{"formula": "formation of Mo(SiCl2F)F5 from MoF6 and SiCl2 via gas-phase insertion", "xc": "PBE0-D3(BJ)//ωB97X-D3(BJ)", "remark": "the same calculation in ωB97M-V missed its lab check on transition metals' reaction enthalpies; a species has a lower, rearranged form", "enthalpy change from reactants to products at 298 K [kJ mol⁻¹]": -190.0}